Computed values

When amorphous Ta94Ba6 oxide is calculated with DFT-r2SCAN (remark: a learned potential made the glass), the dielectric constant κ (static) is 17.4.

We ran DFT-r2SCAN on a-Si0.58La0.37Ti0.05O1.81 (remark: a learned potential made the glass) and found that its ΔEf is -3.252 eV per atom.

We ran r2SCAN with HSE06's shift on a-Se0.81Ge0.11Sb0.08 (remark: a learned potential made the glass; this method failed a lab check: Tauc gap, between like materials) and found that its calculated Tauc bandgap Eg is 1.62 eV.

When amorphous Sb10Se63S27 is calculated with DFT-r2SCAN (remark: a learned potential made the glass), the dielectric constant κ (static) is 10.4.

We ran r2SCAN with HSE06's shift on a-Ge0.36S0.33Se0.31 (remark: a learned potential made the glass) and found that its index of refraction (n) for 1550 nm light is 2.365.

When a-Hf0.74Ga0.15Nb0.11O1.98 is calculated with r2SCAN with HSE06's shift (remark: a learned potential made the glass), the calculated Tauc bandgap Eg is 4.47 eV and the index of refraction (n) for 633 nm light is 2.081.

We ran DFT-r2SCAN on a-Ta0.82Zr0.1Si0.08O2.41 (remark: a learned potential made the glass) and found that its dielectric constant κ (static) is 16.1.

When amorphous Hf54Si35La11 oxynitride with 50% N is calculated with r2SCAN with HSE06's shift (remark: a learned potential made the glass), the calculated Tauc bandgap Eg is 3.82 eV and the index of refraction (n) for 633 nm light is 2.228.

We ran r2SCAN+rVV10 on a-Sn0.8Zr0.14Ge0.06Ox (remark: a learned potential made the glass) and found that its gravimetric density is 6.322 g/cm3, its Young modulus is 125 GPa, its mean cation coordination number is 5.95, its average bond length is 2.074 Å and its energy of formation is -1.99 eV per atom.

We ran r2SCAN with HSE06's shift on a-Se0.57Sb0.2In0.17Si0.06 (remark: a learned potential made the glass) and found that its index of refraction (n) for 1550 nm light is 3.109.

When a-Te0.5As0.38In0.12 is calculated with r2SCAN+rVV10 (remark: a learned potential made the glass), the gravimetric density is 5.450 g/cm3, the Young modulus is 22.6 GPa, the CN_avg is 2.84, the average bond length is 2.704 Å and the energy of formation is -0.00971 eV per atom.

We ran DFT-r2SCAN on a-Si0.57Sc0.29Mg0.14O1.71 (remark: a learned potential made the glass) and found that its ΔEf is -3.114 eV per atom.

We ran DFT-r2SCAN on a-Sn0.66Si0.26Ga0.08O1.96 (remark: a learned potential made the glass) and found that its dielectric constant κ (static) is 11.5.

When a-S0.53Ge0.29Sb0.18 is calculated with DFT-r2SCAN (remark: a learned potential made the glass), the dielectric constant κ (static) is 18.0.

When a-Sb-S-Se (30 at.% S and 30 at.% Se, balance Sb) is calculated with r2SCAN with HSE06's shift (remark: a learned potential made the glass; this method failed a lab check: Tauc gap, between like materials), the calculated Tauc bandgap Eg is 1.59 eV.

When amorphous In72Ga28 oxide is calculated with DFT-r2SCAN (remark: a learned potential made the glass), the dielectric constant κ (static) is 15.0.

We ran r2SCAN with HSE06's shift on a-Se0.38Sb0.22Ge0.21As0.19 (remark: a learned potential made the glass) and found that its index of refraction (n) for 1550 nm light is 3.827.

We ran r2SCAN with HSE06's shift on amorphous In77W17Ga6 oxide (remark: a learned potential made the glass) and found that its calculated Tauc bandgap Eg is 3.11 eV and its index of refraction (n) for 633 nm light is 2.108.

We ran r2SCAN+rVV10 on a-Te0.56Ge0.27Se0.17 (remark: a learned potential made the glass) and found that its gravimetric density is 5.108 g/cm3, its Young modulus is 18.5 GPa, its CN_avg is 2.58, its average bond length is 2.599 Å and its energy of formation is -0.000674 eV per atom.

We ran r2SCAN+rVV10 on a-In0.78Sn0.17Ge0.05O1.61 (remark: a learned potential made the glass) and found that its gravimetric density is 6.787 g/cm3, its Young modulus is 116 GPa, its mean cation coordination number is 5.72, its average bond length is 2.136 Å and its energy of formation is -1.79 eV per atom.

When a-In0.57Ge0.25Sn0.18O1.71 is calculated with r2SCAN with HSE06's shift (remark: a learned potential made the glass), the index of refraction (n) for 633 nm light is 2.013.

We ran DFT-r2SCAN on a-Hf0.5Mg0.45Nb0.05O1.57 (remark: a learned potential made the glass) and found that its dielectric constant κ (static) is 17.1.

When amorphous Al78Sr22 oxide is calculated with r2SCAN with HSE06's shift (remark: a learned potential made the glass), the calculated Tauc bandgap Eg is 5.32 eV and the index of refraction (n) for 633 nm light is 1.678.

When amorphous As21Ge21S58 is calculated with r2SCAN with HSE06's shift (remark: a learned potential made the glass), the index of refraction (n) for 1550 nm light is 2.322.